First-principles data

Within SevenNet-l3i5 (machine-learned potential), MgLaNi$_2$As$_2$ (P$\bar{3}$m1) is found to have an E$_{form}$ of -0.80 eV per atom.
Ta$_4$Ti$_3$VFe$_4$ (P2/m) was studied in DFT (PBEsol), where its E$_{form}$ equals -0.22 eV per atom.
La$_3$YAu$_4$Ge$_4$ (C2/m) was studied in PET-OMAD-S (machine-learned potential), where its E$_{form}$ equals -0.91 eV per atom.
Within PET-OMat-S (machine-learned potential), TaW (Fd$\bar{3}$m) is found to have an E$_{form}$ of -0.06 eV per atom.
Within MACE-MPA-0 (machine-learned potential), a sheet of NbMo$_3$S$_8$ (Cm) (1-layer slab) (remark: doubtful: it includes the strain energy of another functional's geometry) is found to have an E$_{form}$ of -0.90 eV per atom.
Within DFT-LDA, a sheet of ordered Hf$_{0.75}$Ti$_{0.25}$SSe (Pm) (1-layer slab) (remark: doubtful: it includes the strain energy of another functional's geometry) is found to have an E$_{form}$ of -1.46 eV per atom.
CaMg$_4$Au$_2$ (P4$_2$/mnm) was studied in r²SCAN+SOC (remark: doubtful: it includes the strain energy of another functional's geometry), where its E$_{form}$ equals -0.54 eV per atom.
Within DFT (PBEsol), Pb2CdS2Se (I4/mmm) is found to have an E$_{form}$ of -0.52 eV per atom.
Within rev-vdW-DF2, BaSrIrBiO$_6$ (P1) (remark: doubtful: it includes the strain energy of another functional's geometry) is found to have an E$_{form}$ of -1.92 eV per atom.
Within HSE06 hybrid DFT, YVGe (P4/nmm) (remark: doubtful: it includes the strain energy of another functional's geometry) is found to have an E$_{form}$ of -0.69 eV per atom.
Hf$_6$CuZn$_5$ (Immm) was studied in r²SCAN+SOC (remark: doubtful: it includes the strain energy of another functional's geometry), where its E$_{form}$ equals -0.20 eV per atom.
Within HSE06+D3(BJ), a sheet of TiMo4S8Se2 (Cm) (1 layer) (remark: doubtful: it includes the strain energy of another functional's geometry) is found to have an E$_{form}$ of -0.90 eV per atom.
Within DFT-LDA, Mg$_4$Bi$_2$N (I4/mmm) (remark: doubtful: it includes the strain energy of another functional's geometry) is found to have an E$_{form}$ of -0.58 eV per atom.
KAuTe (P6$_3$/mmc) was studied in optB88-vdW, where its E$_{form}$ equals -0.69 eV per atom.
Ge$_3$Se$_5$O (P1) was studied in r2SCAN meta-GGA, where its E$_{form}$ equals -0.43 eV per atom.
HfSnO4 (Pnc2) was studied in HSE06 hybrid DFT, where its E$_{form}$ equals -2.71 eV per atom.